First-principles data

| crystal | symmetry | system | functional | remark | result |
|---|---|---|---|---|---|
| Ga2AlB2As5 | Imm2 | - | MACE-MPA-0 (machine-learned potential) | - | E_form -0.07 eV/atom |
| SnIrTiLi | F-43m, no. 216 | lattice fixed to that of LiHfIrSn | PBEsol+DMFT | - | largest persistent d-electron local moment in the paramagnet 0.000 μ_B; highest instantaneous on-site magnetic moment of the d electrons 1.609 μ_B |
| Y2Sc6SbAs7 | Imm2 | - | DFT-PBEsol | - | E_form -1.36 eV/atom |
| Li2AgSc | Fm-3m, no. 225 | - | DFT-PBEsol | without LO-TO splitting | highest-frequency Γ mode without LO–TO splitting 368 cm^-1 |